Crystal	Symmetry	System	Theory	Remark	Result
CoAgCuAl	I-4m2, No. 119	biaxial ε_∥ = +1%, (001) plane	DFT-PBEsol	-	net magnetization 0.00 Bohr magnetons per atom
chromium(III) chloride (CrCl₃)	-	two-dimensional crystal	DFT-PBE	-	electron affinity 4.93 eV
FeGaO3	R32	-	DFT (r2SCAN)	not the ground state; doubtful: it includes the strain energy of another functional's geometry	enthalpy of formation -1.81 eV/atom
InCu2	P6/mmm	on the lattice of LaCu2	DFT (r2SCAN)	-	electronic DOS in a window of about ±0.2 eV centered on the Fermi energy 0.392 states/eV per atom; ⟨v_F⟩ 9.960 10⁵ m/s
CaF2-type chromium dioxide	-	-	DFT-PBEsol	-	largest local spin magnetic moment μ_spin 1.868 Bohr magnetons; ΔE relative to the rutile structure 265.6 meV/atom
SiGeP₂O	P2₁, No. 4	-	SevenNet-l3i5 (machine-learned potential)	without LO-TO splitting	highest optical phonon frequency at Γ 751 1/cm
HfWNb₂N₄	P2/m, No. 10	-	DFT (r2SCAN)	-	electronic DOS in a window of about ±0.2 eV centered on the Fermi energy 0.433 states/eV per atom
CoPtPd2Si4	Pm	-	MACE-MPA-0 (machine-learned potential)	-	K_0 167 GPa